DFT results

Within DFT-r2SCAN, the point defect C_i in Ir (iridium) in Fm-3m (most stable position, C coordination: 6 Ir) is found to have an energy quantum of the softest of the three localised carbon vibrations with the host held fixed of 74 meV, a C vibrational energy ħω (middle of three modes, frozen host lattice) of 74 meV and a ħω_max of the three C modes (fixed host) of 74 meV.
Within transition-state theory on HSE06-D3(BJ)//r²SCAN+rVV10, pentakis(dimethylamido)tantalum adsorbed on non-crystalline Si3N4 with 4.3 surface NH2 and 4.3 surface NH per square nanometer (lateral cell area: 1.16 nm²) (remark: not checked against measurements; one patch of a glass that a learned potential made; the slab has a lower form) is found to have an Arrhenius desorption activation energy of the intact molecule at 250 °C of 1.05 eV, a log10 of the molecular desorption rate constant in s⁻¹ at 150 °C of 6.5, a log10 of the molecular desorption rate constant in s⁻¹ at 250 °C of 8.9, a log10 of the molecular desorption rate constant in s⁻¹ at 350 °C of 10.5 and a log10 of the molecular desorption rate constant in s⁻¹ at 450 °C of 11.7.
Within r²SCAN+rVV10, strontium-doped ZrO2 in the polar Pca2_1 phase, Sr on 3.12% of cation sites with compensating V_O on 1.56% of O sites ((001)-oriented film, ε = +2% (biaxial), one Zr31SrO63 special quasirandom structure, monodomain, x1 along the long cell axis, x3 along P referenced to fluorite) is found to have a clamped-ion contribution to the piezoelectric constant e33 of 0.57 C/m2, an internal-strain part of the piezoelectric stress constant e33 of -2.74 C/m2 and a clamped-ion component C33 of the elastic tensor of 395 GPa.
an isolated slab of 10 cation layers cleaved from bulk rutile TiO2 (P42/mnm) along the (001) plane (12 adsorbed H2O per face in a 2×2 cell (84 Å²)) was studied in r²SCAN+rVV10 (remark: not checked against measurements; some molecules are loosely bound and turn easily; sensitive to the arrangement of H), where its layer-resolved ECoN, cation layer 7 from the higher-E_vac surface equals 6.0, its layer-resolved ECoN, cation layer 8 from the higher-E_vac surface equals 5.9, its layer-resolved ECoN, cation layer 9 from the higher-E_vac surface equals 5.8 and its layer-resolved ECoN, cation layer 10 from the higher-E_vac surface equals 5.5.
Within LAK on r²SCAN geometries, an In atom (neighbours O at 2.05, 2.06 and 2.11 Å; nearest metal Zn at 3.16 Å; 1.77 Å from the defect) with the most spin in its sphere at an O vacancy (charge +1; the missing O was bonded to 2 In and 2 Zn; nearest metals In at 1.8 Å, In at 2.3 Å, Zn at 2.5 Å, Zn at 2.9 Å and Zn at 2.9 Å) in amorphous In-Zn oxide (In:Zn = 1:3) (remark: not checked against measurements; a learned potential made the glass; it may ionize in a larger cell; the isotropic part lacks core polarization; this form is never the stable one in HSE06) is found to have an isotropic hyperfine parameter a for In-115 of 2799 MHz, an A_min(¹¹⁵In) (hyperfine principal value of smallest magnitude) of 2721 MHz, a second-strongest principal hyperfine coupling to the indium-115 nucleus of 2724 MHz and a ¹¹⁵In A-tensor principal value (largest by absolute value) of 2953 MHz.
Within optB88-vdW//rev-vdW-DF2, SiCl4 adsorbed on Rh(111) (remark: the same calculation in rev-vdW-DF2 missed its lab check on binding energies) is found to have a free energy of adsorption with harmonic vibrational contributions at 200 °C and 10 Pa of 0.51 eV, a free energy of adsorption with harmonic vibrational contributions at 300 °C and 10 Pa of 0.74 eV and a free energy of adsorption with harmonic vibrational contributions at 400 °C and 10 Pa of 0.96 eV.
An O atom (bonded to 4 Zn; 3.14 Å from the defect) at an O vacancy holding one H (charge -1; as H on metal; the missing O was bonded to 4 Zn; nearest metals Zn at 1.5 Å, Zn at 1.7 Å, In at 2.1 Å, Zn at 2.7 Å and Zn at 3.3 Å) in amorphous oxide with a metal composition of In:Ga:Zn = 1:1:4 was studied in HSE06 on r²SCAN geometries (remark: such values missed their lab check; a learned potential made the glass; it may ionize in a larger cell; metals trap two of the electrons, and in HSE06 such forms are almost never as stable as charge +1), where its ¹⁷O quadrupolar coupling constant C_Q equals -2.44 MHz.
Within ωB97X-D3(BJ), gaseous LaF2⁺ (singlet, cation of: lanthanum difluoride) is found to have a harmonic wave number ν̃ of vibration 1 of 3 in order of increasing energy of 129 cm⁻¹, a harmonic wave number ν̃ of vibration 2 of 3 in order of increasing energy of 600 cm⁻¹ and a harmonic wave number ν̃ of vibration 3 of 3 in order of increasing energy of 617 cm⁻¹.
Within r²SCAN molecular dynamics, the recoil ejection of Cl from the surface of Cl-terminated Si0.5Ge0.5(100)-(2×1) (one Cl per dimer atom) (kick 25° from the outward normal at a random open azimuth to the Cl atom, which has 1 Cl-Ge bond to the surface and is outermost, 1.22 nm² cell at 0 K) (remark: not checked against measurements) is found to have an estimated outward kinetic energy Ek retained by the chlorine atom after ejection by a recoil of 4.577 eV of 0.09 eV, an estimated outward kinetic energy Ek retained by the chlorine atom after ejection by a recoil of 4.916 eV of 0.37 eV and an estimated outward kinetic energy Ek retained by the chlorine atom after ejection by a recoil of 5.821 eV of 1.12 eV.
the pre-reaction complex of the gas-phase oxidative addition MoCl4 + CH3OH → MoH(CH3O)Cl4 (total spin 1) was studied in PW6B95-D3(BJ)//ωB97X-D3(BJ) (remark: not checked against measurements), where its enthalpy minus the summed enthalpies of the isolated reactants, all at 298 K equals -70.0 kJ mol⁻¹.
the aqueous reaction HF + H4F2O3Si3 (SMILES F[Si]1(F)O[SiH2]O[SiH2]O1) → SiF3(OSiH2OSiH2OH) (undissociated molecules at 1 mol/L in pure water, no explicit solvent) was studied in LC-ωPBE-D3(BJ)/SMD//B3LYP-D4 (remark: checked against only a few measurements; the continuum hydrates HF too weakly), where its ΔG_rxn at 25 °C equals -7.0 kJ mol⁻¹.
a shorted capacitor of polar (Pca21) Hf0.5Zr0.5O2 (001) between W(110) electrodes (8 cation planes thick, ordered alloy, bcc W strained to fit the film, abrupt single-domain model, polarization counted from cubic fluorite, with Nb in place of all the outermost cations and 1/2 O added for each outermost cation at its top interface, polarized away from the top interface) was studied in r²SCAN+rVV10 (remark: not checked against measurements), where its top-contact Schottky barrier for electrons minus that of the stoichiometric contact equals 0.08 eV.
Within ωB97M-V//ωB97X-D3(BJ), the gas-phase dissociative ionization e⁻ + CHF2O → COF2⁺ + H + 2 e⁻ (parent molecule: difluoromethoxy radical) (remark: not checked against measurements) is found to have a reaction threshold energy from thermochemistry at 0 K of 13.02 eV.
A C atom (in CH3; bonded to 3 H, and to 3 W of the surface) of reacted Pt(MeCp)Me3 (split into C8H13Pt (on W) and CH3 (on W)) on bare W(110) (coverage 0.88 per nm²) was studied in RPBE ΔSCF on r²SCAN+rVV10 geometries (remark: its lab check passed, but had no case like this; other products may be lower), where its binding energy Eb of the carbon 1s level with respect to the Fermi energy after calibration to one experimental line equals 284.20 eV.
O2 on (110)-oriented tetragonal MoSi2 with a mixed Mo/Si terminating layer was studied in RPBE//rev-vdW-DF2 (remark: the same calculation in rev-vdW-DF2 missed its lab check; some starts fell apart, so it may be short-lived), where its chemisorption or physisorption energy (negative if bound) equals -2.09 eV and its formation energy referenced to gas-phase H2O and H2 equals 2.63 eV.
the step RuF5* + H* → RuF4* + HF* on RuAl(100) with Al termination was studied in RPBE//rev-vdW-DF2 (remark: this method puts whole depositions too far uphill), where its reaction energy relative to isolated adsorbed species, without coadsorbate interactions equals 0.05 eV.